| Formula | Case | Theory | Remark | Core-level C 1s binding-energy shift (relative to C bonded to N and 3 C in gaseous Mo(NtBu)2(NMe2)2) [eV] | Initial-state part of the C 1s shift (relative to C bonded to N and 3 C in gaseous Mo(NtBu)2(NMe2)2) [eV] | Final-state (screening) part of the C 1s shift (relative to C bonded to N and 3 C in gaseous Mo(NtBu)2(NMe2)2) [eV] |
|---|---|---|---|---|---|---|
| amorphous SiO2 with 4.1 OH per nm² | C atom (in C12H31MoN4; bonded to N and 3 C; one of 2 alike) of reacted Mo(NtBu)2(NMe2)2 (turned into C12H31MoN4 (with H from the slab, on O)), coverage 0.34 per nm² | r2SCAN ΔSCF on r2SCAN+rVV10 geometries | not checked against measurements; one small patch, and a learned potential made the glass; the surface is metastable, as it has a lower form; other products may be lower | 0.02 | 0.47 | -0.45 |